First-principles data

Crystal & Space group & System & Method & Remark & Result \\
\hline
Pt$_2$CoMn & P4/mmm, No. 123 & - & DFT (PBEsol) & not the ground state; doubtful & magnetocrystalline anisotropy K per atom (K > 0 for an easy axis) 0.531 meV per atom; MAE per unit volume (positive for easy-axis anisotropy) 6.415 MJ/m³ \\
Co$_2$Mn$_2$SiGe & P$\bar{6}$m2, No. 187 & 1 + 1 superlattice & DFT-LDA & - & magnetocrystalline anisotropy K per atom (K > 0 for an easy axis) -0.017 meV per atom; MAE per unit volume (positive for easy-axis anisotropy) -0.245 MJ/m³; M$_{orb}$ for the most magnetic atomic species 0.015 Bohr magnetons; Poisson's ratio from the Hill-averaged bulk and shear moduli 0.335; longitudinal wave speed c$_L$ in a polycrystal 6.429 km/s; isotropic aggregate V$_S$ 3.199 km/s \\
PtPdFeMg & Pmmm, No. 47 & 2 + 2 superlattice & DFT (PBEsol) & doubtful & magnetocrystalline anisotropy K per atom (K > 0 for an easy axis) 0.087 meV per atom; MAE per unit volume (positive for easy-axis anisotropy) 0.964 MJ/m³ \\